DFT results

At the r²SCAN level, Ba on the Rb site in monoclinic Ag$_{2}$Rb$_{2}$Se$_{2}$Te$_{2}$Zr (No. 5) (1 in every 8 substituted) (remark: doubtful: the moment doesn't fit the electron count, so bands are partly filled on this k-mesh) shows a net spin magnetisation per cell of 0.750 μ_B and a largest local spin magnetic moment μ$_{spin}$ of 0.210 μ_B.
According to r²SCAN, triclinic AlGa$_{3}$S$_{2}$Se$_{4}$ (No. 1) has a volume of 24 Å3/atom.
According to HSE, a (001)-oriented surface of monoclinic bismuth gallium oxide (Bi$_{3}$GaO$_{6}$) (No. 14) (film 4.1 angstroms in thickness) (remark: doubtful: the cell's symmetry or starting geometry may have kept it from a lower structure) has a theoretical E$_{gap}$ of 2.7 eV.
At the r²SCAN+SOC level, cubic silver bismuth antimonide (Ag$_{4}$BiSb) (No. 216) shows a near-Fermi-level density of states (DOS, window half-width ≈ 0.4 eV) of 0.379 states/eV per atom.
At the HSE level, the (11$\bar{2}$0) trigonal AlBInP$_{3}$ surface (No. 156) (film 7.4 angstroms in thickness) shows an average nearest-neighbour interatomic distance of 2.181 Å, a vertical distance between the film's topmost and bottommost nuclei of 6.768 Å and a shortest interatomic distance of 1.919 Å.
According to DFT-LDA, RuN2 (Pnnm) has a near-Fermi-level density of states (DOS, window half-width ≈ 0.2 eV) of 0.463 states/eV per atom.
According to HSE, a neutral vacancy on the Sn sublattice (10-fold site) in trigonal intermetallic Y$_{3}$NiSn$_{5}$ (No. 157) (supercell size: 27 atoms) has a near-Fermi-level density of states (DOS, window half-width ≈ 0.4 eV) of 0.451 states/eV per atom.
According to r²SCAN+rVV10, trigonal tantalum niobium tungsten sulfide (Ta$_{2}$NbWS$_{8}$) (No. 156) has a lattice parameter a of 3.289 Å and a c of 24.74 Å.
At the GGA-PBEsol level, rhombohedral scandium silver carbide (Sc$_{2}$Ag$_{2}$C) (No. 166) shows a lowest q = 0 optical phonon frequency ν$_{opt}$ (minus sign if imaginary) of 71.33 cm^-1.
At the optB88-vdW level, a neutral Ti-on-Nb antisite (site 2 of 3) in Nb2TiC3 (C2/m) (36-atom cell) shows a near-Fermi-level density of states (DOS, window half-width ≈ 0.4 eV) of 0.343 states/eV per atom.
At the PET-OMat-S (machine-learned potential) level, K substituting for Nb (8-fold site) in Nb5Si3 (P63/mcm) (1 in 20) shows a substitution energy E$_{sub}$ of 6.1 eV.
At the r²SCAN level, Cd on the Al site in AlC$_{3}$Ta$_{4}$ MAX phase (16.7% Cd substitution) shows a near-Fermi-level density of states (DOS, window half-width ≈ 0.4 eV) of 0.278 states/eV per atom.
According to HSE06+D3(BJ), Se on the Te site (site 5 of 5) in trigonal ordered Hf$_{0.2}$Ti$_{0.8}$Te$_{2}$ (No. 164) (1 in every 30 substituted) (remark: doubtful: it includes the strain energy of another functional's geometry) has a substitution energy E$_{sub}$ of -0.6 eV.
According to r²SCAN, a neutral vacancy on the Cu sublattice in tetragonal intermetallic PdCu$_{2}$In (No. 123) (supercell size: 32 atoms, reference: pure elements) has an energy of formation of 0.4 eV.
According to PET-MAD-S 1.6 (machine-learned potential), the (100) surface of Ta8Sn (I4/mmm) (4.9 Å film) has a surface energy per unit area of 3.1 J/m².
At the r²SCAN level, HfTiZr2Ni2Si6 (Cm) shows an average nearest-neighbor distance around Ti (CN = 10) of 2.627 Å and an average nearest-neighbor distance around Hf (CN = 10) of 2.664 Å.